Calculated properties

| compound | system | theory | remark | core-level Ta 4f7/2 binding-energy shift (relative to the substrate's own line) [eV] |
|---|---|---|---|---|
| bare, distorted (100) surface of cubic TaN | surface Ta atom (bonded to 5 N, and to Si of the adsorbate; 0.6 Å below the adsorbate-free surface's top heavy atom) beside reacted SiMe3Cl (split into C3H9Si (on Ta) and Cl (on Ta)), coverage 0.65 per nm² | PBEsol ΔSCF on r²SCAN+rVV10 geometries | its lab check passed, but had no case like this; the thin slab distorts; the surface is metastable, as it has a lower form; the slab is probably too thin, so it may be 0.4 eV off; other products may be lower | -0.41 |